{"compound": "rhombohedral BeMg₂Zn₂Te₅", "space_group": "R3m", "method": "DFT (PBEsol)", "C13 [GPa]": 27.98, "C33 [GPa]": 87.51, "C44 [GPa]": 12.75, "Voigt-Reuss-Hill Poisson ratio ν_VRH": 0.327, "polycrystalline P-wave velocity [km/s]": 3.775, "S-wave velocity of the polycrystalline material [km/s]": 1.915}
{"compound": "tetragonal HfZrCo₂As₂", "space_group": "P-4m2", "method": "BEEF-vdW", "C13 [GPa]": 93.67, "C33 [GPa]": 263.3, "C44 [GPa]": 77.95, "Voigt-Reuss-Hill Poisson ratio ν_VRH": 0.272, "polycrystalline P-wave velocity [km/s]": 5.354, "S-wave velocity of the polycrystalline material [km/s]": 2.996}
{"compound": "tetragonal Cs₃KS₂", "space_group": "P-4m2", "method": "DFT (PBEsol)", "C13 [GPa]": 10.04, "C33 [GPa]": 28.92, "C44 [GPa]": 4.01, "Voigt-Reuss-Hill Poisson ratio ν_VRH": 0.340, "polycrystalline P-wave velocity [km/s]": 2.667, "S-wave velocity of the polycrystalline material [km/s]": 1.312}
{"compound": "rhombohedral Sr₂CuGe", "space_group": "R3m", "method": "DFT (PBEsol)", "C13 [GPa]": 8.61, "C33 [GPa]": 35.84, "C44 [GPa]": 4.00, "Drude ħω_p (rms average over x, y and z) [eV]": 2.721, "in-plane Drude plasma frequency [eV]": 3.288, "directionally averaged resistivity–mean free path product [10⁻¹⁶ Ω m²]": 24.13}
{"compound": "tetragonal LaZr₂Ni", "space_group": "P4/mmm", "method": "DFT (PBEsol)", "C13 [GPa]": 55.46, "C33 [GPa]": 103.1, "C44 [GPa]": 28.05, "Drude ħω_p (rms average over x, y and z) [eV]": 4.151, "in-plane Drude plasma frequency [eV]": 4.065, "intraband plasma frequency ωp (E ∥ c) [eV]": 4.318}
{"compound": "tetragonal Mg₅S₃Te₂", "space_group": "I-4m2", "method": "DFT (PBEsol)", "C13 [GPa]": 42.35, "C33 [GPa]": 47.06, "C44 [GPa]": 19.22, "Voigt-Reuss-Hill Poisson ratio ν_VRH": 0.368, "polycrystalline P-wave velocity [km/s]": 4.665, "S-wave velocity of the polycrystalline material [km/s]": 2.135}
{"compound": "rhombohedral Al₄AsSb₃", "space_group": "R3m", "method": "DFT (PBEsol)", "C13 [GPa]": 31.12, "C33 [GPa]": 111.1, "C44 [GPa]": 27.08, "Voigt-Reuss-Hill Poisson ratio ν_VRH": 0.272, "empirical-model Hv [GPa]": 4.623, "polycrystalline P-wave velocity [km/s]": 4.863}
{"compound": "rhombohedral Sr₄As₂BrI", "space_group": "R-3m", "method": "DFT (PBEsol)", "C13 [GPa]": 18.37, "C33 [GPa]": 42.04, "C44 [GPa]": 18.31, "Voigt-Reuss-Hill Poisson ratio ν_VRH": 0.245, "polycrystalline P-wave velocity [km/s]": 3.511, "S-wave velocity of the polycrystalline material [km/s]": 2.040}
{"compound": "tetragonal AuCuAl₂Se₄", "space_group": "I-4", "method": "DFT (PBEsol)", "C13 [GPa]": 61.54, "C33 [GPa]": 91.82, "C44 [GPa]": 24.78, "Voigt-Reuss-Hill Poisson ratio ν_VRH": 0.361, "polycrystalline P-wave velocity [km/s]": 4.159, "S-wave velocity of the polycrystalline material [km/s]": 1.937}
{"compound": "tetragonal GaAl₆P₇", "space_group": "I-4m2", "method": "DFT (PBEsol)", "C13 [GPa]": 65.48, "C33 [GPa]": 128.4, "C44 [GPa]": 60.23, "Voigt-Reuss-Hill Poisson ratio ν_VRH": 0.272, "empirical-model Hv [GPa]": 7.043, "polycrystalline P-wave velocity [km/s]": 7.560}
{"compound": "rhombohedral LaYSeP", "space_group": "R3m", "method": "DFT (PBEsol)", "C13 [GPa]": 62.38, "C33 [GPa]": 122.5, "C44 [GPa]": 68.58, "Drude ħω_p (rms average over x, y and z) [eV]": 4.358, "in-plane Drude plasma frequency [eV]": 4.518, "intraband plasma frequency ωp (E ∥ c) [eV]": 4.019}
{"compound": "rhombohedral BaIrNiCu", "space_group": "R3m", "method": "hybrid DFT (HSE06)", "C13 [GPa]": 22.95, "C33 [GPa]": 127.3, "C44 [GPa]": 8.47, "Voigt-Reuss-Hill Poisson ratio ν_VRH": 0.336}